First-principles data

Q: What does HSE06 with spin-orbit coupling give for Ag2CdSiTe4 in I-4?
A: The HSE06 band gap including spin-orbit coupling is 1.23 eV, the energy separation between the VBM and the split-off band in HSE06 is 0.785 eV, the HSE06 spin splitting at the valence band maximum is 8 meV, the linear spin-splitting coefficient at the valence band maximum (HSE06) is 0.25 eV Å, the Rashba-like share of the spin pattern at the top of the valence band (HSE06 hybrid functional) is 0.00 % and the HSE06 VB-edge uniaxial spin fraction is 51 %.

Task: estimate the HSE06 with spin-orbit coupling result for Ra3GaSbO7 in I4mm.
Answer: HSE06 band gap including spin-orbit coupling 2.46 eV, HSE06 spin splitting at the valence band maximum 0.000 meV, HSE06 Rashba coefficient α_R at the VBM 0.00 eV Å, HSE06 spin splitting at the conduction band minimum 0.000 meV, Rashba parameter at the conduction band minimum (HSE06) 0.04 eV Å and HSE06 VBM valley splitting 0.000 meV